Calculated properties

r2SCAN meta-GGA gives In on the Al site ($\mathrm{In_{Al}}$) in MoSi2-type Au$_2$Al (1-in-9 replacement) a lattice constant a of 3.368 Å, a lattice constant c of 8.824 Å, a mean distance from the doped site to its 14 nearest neighbours of 3.014 Å and a change in volume per atom of 1.899 %. optB88-vdW predicts that Cd on the Pt site ($\mathrm{Cd_{Pt}}$) (next to 3 Pt and 3 Te) in mitrofanovite Pt$_3$Te$_4$ [R$\bar{3}$m] (1-in-12 replacement) (remark: doubtful: it includes the strain energy of another functional's geometry) has a substitution energy of 0.99 eV. r2SCAN meta-GGA gives BaAgSbSe3 [P21/m] a mean electron mass of 0.29 m_e. r2SCAN+D3(BJ) predicts that Rh on the Ta site ($\mathrm{Rh_{Ta}}$) (site 1 of 2) in 4Hb-TaS$_2$ (1-in-12 replacement) has a lattice constant a of 3.347 Å, a lattice constant c of 23.73 Å, a mean distance from the doped site to its 6 nearest neighbours of 2.410 Å and a change in volume per atom of 0.077 %.